clean m-HfO2(-111), surface Hf atom (bonded to 6 O, and to F of the adsorbate; 1.3 Å below the adsorbate-free surface's top heavy atom; one of 2 alike) beside intact adsorbed BF3, areal coverage of 0.76 per square nanometer
functional: r2SCAN ΔSCF on r2SCAN+rVV10 geometries
remark: its lab check passed, but had no case like this; its calibration, in a metal, may not carry over; less sure for a transition metal in a compound
Hf 4f7/2 BE (vs. E_vac of the adsorbate-free surface, one-point calibration to experiment): 21.81 eV